Calculated properties

At the PBEsol level, Bi substituting for Co in TiCoGe (P31m) (1 in 9) shows a substitution energy of 3.35 eV.

At the r2SCAN level, Sc$_\text{Hf}$ in trigonal hafnium digermanide (HfGe$_2$) (P3$_2$12, no. 153) (sublattice concentration 1/9) shows a substitution energy of 0.08 eV.